w-Ga0.75Sc0.25N:Y with Y at 16.7% of cation sites (fully relaxed Ga28Sc12Y8N48 supercell, one special quasi-random structure) was studied in GGA-PBEsol (remark: the same calculation in r2SCAN+rVV10 missed its lab check), where its ε∞ (E ⊥ c) equals 6.48 and its optical dielectric constant along the c-axis equals 6.66.

Within HSE, wurtzite AlN alloyed with Sr and Zr at 12.5% and 12.5% of the cation sites, respectively (fully relaxed Al36Sr6Zr6N48 supercell, one special quasi-random structure) (remark: the same calculation in r2SCAN+rVV10 missed its lab check) is found to have an ε∞ (E ⊥ c) of 4.81 and an optical dielectric constant along the c-axis of 4.95.

Within r2SCAN+rVV10, wurtzite GaN alloyed with Sr and Sn at 4.17% and 4.17% of the cation sites, respectively (fully relaxed Ga44Sr2Sn2N48 supercell, one special quasi-random structure) (remark: this method missed its lab check) is found to have an ε∞ (E ⊥ c) of 5.61 and an optical dielectric constant along the c-axis of 5.76.

Within GGA-PBEsol, w-Al0.75Sc0.25N:Y with Y at 16.7% of cation sites ((0001) film, biaxial strain ε = +2%, one quasi-random cation arrangement in an Al28Sc12Y8N48 cell) (remark: the same calculation in r2SCAN+rVV10 missed its lab check) is found to have an ε∞ (E ⊥ c) of 5.77 and an optical dielectric constant along the c-axis of 6.09.

w-ZnO:Be with Be at 8.33% of cation sites (fully relaxed Zn44Be4O48 supercell, one special quasi-random structure) was studied in r²SCAN (remark: the same calculation in r2SCAN+rVV10 missed its lab check), where its ε∞ (E ⊥ c) equals 4.14 and its optical dielectric constant along the c-axis equals 4.21.

Within GGA-PBEsol, wurtzite GaN alloyed with Ca and Ti at 16.7% and 16.7% of the cation sites, respectively ((0001) film, biaxial strain ε = +2%, one quasi-random cation arrangement in a Ga32Ca8Ti8N48 cell) (remark: the same calculation in r2SCAN+rVV10 missed its lab check) is found to have an ε∞ (E ⊥ c) of 6.72 and an optical dielectric constant along the c-axis of 6.85.

Within r2SCAN+rVV10, wurtzite Zn0.67Mg0.33O with Ge on 2.08% of the cation sites and compensating vacancies on 2.08% of the cation sites (stress-free, one quasi-random Zn30Mg16GeO48 cell) (remark: this method missed its lab check) is found to have an ε∞ (E ⊥ c) of 3.63 and an optical dielectric constant along the c-axis of 3.69.

Within r²SCAN, wurtzite Al0.67Sc0.33N alloyed with Ca and Hf at 2.08% and 2.08% of the cation sites, respectively (fully relaxed Al30Sc16HfCaN48 supercell, one special quasi-random structure) (remark: the same calculation in r2SCAN+rVV10 missed its lab check) is found to have an ε∞ (E ⊥ c) of 5.03 and an optical dielectric constant along the c-axis of 5.27.

w-Al0.83Sc0.17N:Y with Y at 2.08% of cation sites (fully relaxed Al39Sc8YN48 supercell, one special quasi-random structure) was studied in GGA-PBEsol (remark: the same calculation in r2SCAN+rVV10 missed its lab check), where its ε∞ (E ⊥ c) equals 5.07 and its optical dielectric constant along the c-axis equals 5.31.

w-ZnO:Ca with Ca at 25% of cation sites ((0001) film, biaxial strain ε = 0%, one quasi-random cation arrangement in a Zn36Ca12O48 cell) was studied in GGA-PBEsol (remark: the same calculation in r2SCAN+rVV10 missed its lab check), where its ε∞ (E ⊥ c) equals 4.38 and its optical dielectric constant along the c-axis equals 4.43.

wurtzite Al0.67Sc0.33N with Ca on 4.17% of the cation sites and O on 4.17% of the anion sites (stress-free, one quasi-random Al30Sc16Ca2N46O2 cell) was studied in r2SCAN+rVV10 (remark: this method missed its lab check), where its ε∞ (E ⊥ c) equals 4.98 and its optical dielectric constant along the c-axis equals 5.19.

wurtzite GaN with Mg on 25% of the cation sites and Zr on 25% of the cation sites (stress-free, one quasi-random Ga24Mg12Zr12N48 cell) was studied in GGA-PBEsol (remark: the same calculation in r2SCAN+rVV10 missed its lab check), where its ε∞ (E ⊥ c) equals 6.37 and its optical dielectric constant along the c-axis equals 6.61.